formula, space group, system, functional, remark, result
B2 nickel monoaluminide, -, Pd substitutional on Al, DFT-r2SCAN, not checked against measurements, V_rel 2.2 Å³; strain derivative of the formation energy under tensile biaxial strain in the (001) plane -18 meV/%; strain derivative of the defect formation energy under uniaxial tension along [100] -5 meV/%
hexagonal ZnO (P63mc) with In substituting for 6.25% of the Zn atoms (2.6×10²¹ cm⁻³), -, "neutral dopants on a regular lattice, r2SCAN cell of the dopant-free crystal, SOC off", LAK on r2SCAN geometries, the same calculation in HSE06 missed its lab check, calculated doped-minus-undoped band gap difference using the host-like band edges -0.288 eV
gaseous TaCl4(OCH2CF3)⁻, -, "doublet, anion of: tetrachloro(2,2,2-trifluoroethoxo)tantalum", ωB97X-D3(BJ), -, "Hirshfeld atomic charge of Ta 0.48 e; min. signed Hirshfeld charge on one Cl atom -0.34 e; most positive chlorine Hirshfeld atomic charge -0.27 e; Hirshfeld charge on the 2,2,2-trifluoroethoxo ligand -0.27 e; Hirshfeld spin population on the Ta atom 0.78; minimum Hirshfeld spin population on any Cl atom 0.04"
4-layer stack of H-MoTe2 in AbA CaC AbA BcB stacking, -, "stacking listed bottom to top, anions in uppercase", rev-vdW-DF2 with spin-orbit coupling, not checked against measurements, mean electrostatic potential at the atomic positions in layer 2 referenced to that in layer 1 (bottom layer counted first) 62.2 mV; mean electrostatic potential at the atomic positions in layer 3 referenced to that in layer 2 (bottom layer counted first) -56.1 mV; mean electrostatic potential at the atomic positions in layer 4 referenced to that in layer 3 (bottom layer counted first) -65.3 mV
a-SiO2 with an OH site density of 4.1 sites/nm², -, "reaction O-H* + Ru(dmpd)2 → O-Ru(dmpd)* + Hdmpd (Ru(dmpd)2 = bis(2,4-dimethylpentadienyl)ruthenium) at a full inhibitor layer of acetic acid (bound by AcOH + OH* → C2H3O2* + H2O; 3.4 per nm²), less one molecule per cell,, 1.45 nm² periodic slab model", optB88-vdW//r2SCAN+rVV10, not checked against measurements; a spectator ligand has slipped on or left its metal; one patch of a glass that a learned potential made; the slab has a lower form, reaction energy from the separated reactants to the adsorbed products -0.02 eV
amorphous-phase InGaZnO4, -, "Zn atom (neighbours O at 1.86, 1.98 and 2.05 Å; nearest metal Ga at 2.76 Å; 1.9 Å from the defect) at an O vacancy (charge +1; the missing O was bonded to 2 Ga and 1 Zn; nearest metals Ga at 1.7 Å, Zn at 1.9 Å, In at 2.8 Å, Ga at 2.8 Å and In at 3.4 Å)", LAK on r2SCAN geometries, not checked against measurements; a learned potential made the glass; the isotropic part lacks core polarization; this form is never the stable one in HSE06, A_iso(⁶⁷Zn) 108 MHz; ⁶⁷Zn hyperfine principal value (smallest in magnitude) 95.0 MHz; intermediate-magnitude principal value of the ⁶⁷Zn hyperfine tensor 101 MHz; principal value of A(⁶⁷Zn) with the largest magnitude 129 MHz
Al4 La1, "I4/mmm, tetragonal", r2SCAN-optimized geometry, DFT-HSE06, -, "product of bulk resistivity and electron mean free path for current along a, with constant mean free path 15.3 ×10⁻¹⁶ Ω m²; ρλ along the c axis at constant λ 10.6 ×10⁻¹⁶ Ω m²; ρ×λ figure of merit (constant mean free path, from the isotropic average of the conductivity tensor) 13.3 ×10⁻¹⁶ Ω m²"
"Ta(NMe2)5 adsorbed on hydroxylated monoclinic ZrO2(-111), with 4.5 bridging OH per nm²", -, "coverage 0.75 per nm², reacted: TaC10H31N5 (with H from the surface, on O)", RPBE-D3//r2SCAN+rVV10, not checked against measurements; other products may be lower, "reactive chemisorption energy, gas-phase reference (negative = exothermic) -1.97 eV"